First-principles data

| Formula | System | Functional | Remark | Centroid of the minority-spin W d resonance in the conduction band, measured from the valence band maximum [eV] | Bottom of the minority-spin W d level in the conduction band above the valence band edge [eV] | Upper edge of the minority-spin tungsten d level in the conduction band above the valence-band maximum [eV] | Occupancy of the minority-spin W d level in the conduction band [%] | W projection of the minority-spin W d-like band in the CB [%] |
|---|---|---|---|---|---|---|---|---|
| MgZnO2:W (Pmc2₁, No. 26) with W substituting for 3.12% of the Mg (6.6×10²⁰ cm⁻³) | ordered-alloy crystal, periodically repeated neutral dopant, fixed undoped r2SCAN cell, mirror-only (m) site, no spin–orbit coupling | TASK on r²SCAN geometries | not checked against measurements; another form is close in energy, and other methods may prefer it | 5.75 | 5.11 | 6.25 | 0.0 | 63 |